Calculated properties

Crystal; Symmetry; Theory; Rigidity modulus [GPa]; Elastic modulus [GPa]
YInSe3; R3m; r²SCAN+D4; 18; 45